Calculated properties

## In4LaY in F-43m, cubic
DFT-PBEsol results
density of states within about 0.2 eV of the Fermi energy: 0.579 states/eV per atom
G_VRH: 35.02 GPa
Young's modulus (Voigt–Reuss–Hill average): 89.08 GPa
elastic stiffness coefficient c11: 115.6 GPa
elastic stiffness coefficient c12: 39.82 GPa
elastic stiffness coefficient c44: 33.23 GPa

## C54 TiGe2, -1.5% [001] uniaxial strain
hybrid DFT (HSE06) results
density of states within about 0.2 eV of the Fermi energy: 0.259 states/eV per atom
total energy per atom referenced to zero strain: 2.898 meV/atom
uniaxial tensile stress (negative in compression): -4.491 GPa

## InH3 in Immm, orthorhombic
rev-vdW-DF2 results
density of states within about 0.2 eV of the Fermi energy: 0.219 states/eV per atom
mean Fermi speed: 4.650 10⁵ m/s

## Mg3Zr2 in R-3m, rhombohedral
DFT (LDA) results
density of states within about 0.2 eV of the Fermi energy: 0.844 states/eV per atom

## LuRuIrGa2 in I-4m2
r²SCAN+SOC results
density of states within about 0.2 eV of the Fermi energy: 0.325 states/eV per atom

## LaNiPdAs2 in I-4m2, +1.5% biaxial strain in the (110) plane, other dimensions held
DFT (r2SCAN) results
density of states within about 0.2 eV of the Fermi energy: 0.402 states/eV per atom
total energy per atom referenced to zero strain: 6.027 meV/atom
average in-plane stress (σ_xx + σ_yy)/2 (tensile > 0): 3.288 GPa

## ZrNbRe2 in P4/mmm, +1.12% shear strain between [100] and [001]
HSEsol results
density of states within about 0.2 eV of the Fermi energy: 0.471 states/eV per atom
mean Fermi speed: 6.326 10⁵ m/s
total energy per atom referenced to zero strain: 0.533 meV/atom
shear stress σ_s: 0.971 GPa

## Ir5Pt3 in P4/mmm, tetragonal, in the unit cell of Ir5Rh3
DFT (LDA) results
density of states within about 0.2 eV of the Fermi energy: 1.197 states/eV per atom

## ordered Sn0.5Ge0.4Si0.1 in Imm2, orthorhombic, under 2 GPa
DFT-PBEsol results
density of states within about 0.2 eV of the Fermi energy: 0.085 states/eV per atom

## GaAl2P3 in Immm, orthorhombic
WC results
density of states within about 0.2 eV of the Fermi energy: 0.429 states/eV per atom

## Mg5Zr3 in I4/mmm
MS2 results
density of states within about 0.2 eV of the Fermi energy: 1.033 states/eV per atom

## LaPtGe3 in I4mm, tetragonal, +3% [001] uniaxial strain, lateral dimensions fixed
WC results
density of states within about 0.2 eV of the Fermi energy: 0.276 states/eV per atom

## TaTiGe2Si2 in C2
DFT-PBEsol results
density of states within about 0.2 eV of the Fermi energy: 0.295 states/eV per atom
G_VRH: 114.5 GPa
Young's modulus (Voigt–Reuss–Hill average): 276.9 GPa
direction-averaged Drude plasma frequency: 4.306 eV
ρ_0λ averaged over transport directions: 19.28 10⁻¹⁶ Ω m²
Poisson's ratio from the Hill-averaged bulk and shear moduli: 0.209

## TiWZn4 in P4/mmm, tetragonal
rev-vdW-DF2 results
density of states within about 0.2 eV of the Fermi energy: 0.470 states/eV per atom

## In3AuAs4 in I-42m, tetragonal
MS-PBEl results
density of states within about 0.2 eV of the Fermi energy: 0.502 states/eV per atom

## LiRh2In in Fm-3m, cubic
GAM results
density of states within about 0.2 eV of the Fermi energy: 0.844 states/eV per atom
mean Fermi speed: 4.454 10⁵ m/s

## BaRhIrGa2 in I-4m2, tetragonal
DFT (r2SCAN) results
density of states within about 0.2 eV of the Fermi energy: 0.276 states/eV per atom
direction-averaged Drude plasma frequency: 2.168 eV
basal-plane Drude plasma energy ħω_p: 2.268 eV
ρ_0λ averaged over transport directions: 52.13 10⁻¹⁶ Ω m²
ab-plane ρ × λ: 52.69 10⁻¹⁶ Ω m²

## HfVCS in P-6m2, hexagonal, in the unit cell of HfNbCS
DFT (r2SCAN) results
density of states within about 0.2 eV of the Fermi energy: 0.493 states/eV per atom

## CaLaAgCu in F-43m, cubic
MGGAC results
density of states within about 0.2 eV of the Fermi energy: 0.750 states/eV per atom
mean Fermi speed: 4.200 10⁵ m/s

## TaZrN in P4/nmm, tetragonal, in the unit cell of TaMoN
BLYP results
density of states within about 0.2 eV of the Fermi energy: 0.659 states/eV per atom

## ordered Sr0.5Ca1.5Zn in P4mm, tetragonal
LDA (VWN) results
density of states within about 0.2 eV of the Fermi energy: 0.771 states/eV per atom

## YSc2Rh3 in P4/mmm, tetragonal
DFT (r2SCAN) results
remark: doubtful
density of states within about 0.2 eV of the Fermi energy: 0.326 states/eV per atom

## Zr4PdZn in Cmmm
hybrid DFT (HSE06) results
density of states within about 0.2 eV of the Fermi energy: 0.381 states/eV per atom
G_VRH: 48.13 GPa
Young's modulus (Voigt–Reuss–Hill average): 126.8 GPa
Poisson's ratio from the Hill-averaged bulk and shear moduli: 0.317
aggregate compressional wave velocity V_P: 4.959 km/s
v_t (polycrystal): 2.567 km/s

## Zr2Cu2Ag2InAl in P-4m2, tetragonal
HSE12s+SOC results
remark: doubtful: the k-mesh, or the interpolation on it, may be too coarse
density of states within about 0.2 eV of the Fermi energy: 0.336 states/eV per atom